Simulation summary

At the r2SCAN meta-GGA level, monoclinic Sc3Al2BN6 (C2/m, #12) shows a direction-averaged hole mass mh (harmonic mean) of 0.447 mₑ.

At the DFT (PBE) level, Zn6SiGeO2 (Imm2) shows a D_calc of 5.617 g/cm³, a mean distance to the closest neighbouring atom of 2.233 Å, an a of 5.311 Å, a b-axis lattice constant of 9.819 Å, a unit-cell edge length c of 5.952 Å and a mean Zn-site bond distance (CN = 2) of 2.264 Å.